Formula & Space group & Theory & Remark & Density of states within about 0.4 eV of the Fermi energy [states/eV per atom] \\
\hline
Ni₃PdV₂ & Pmm2 & r2SCAN+rVV10 & - & 0.819 \\
Hf2MoIn & Cmmm & LDA (VWN) & - & 0.593 \\
AgSe & C2/m & DFT-HSE06 & - & 0.320 \\
Cd₇STe₆ & R3̄m & DFT-r2SCAN & doubtful & 0.335 \\